DFT results

With DFT-HSE06, we obtain for O vacancy decorated with 2 H atoms near the amorphous Al$_2$O$_3$/amorphous InGaZnO$_4$ interface (1.6 angstroms inside the InGaZnO$_4$ (amorphous) from interface 2) (remark: one site in one model; includes a wider rearrangement of the stack; a lower structure may be missing; not checked against measurements) an E$_b$ (positive = bound) vs. 2 isolated interstitial H atoms 4.7 Å into a-InGaZnO$_4$, E$_F$ at the CBM of a-InGaZnO$_4$ of -1.37 eV.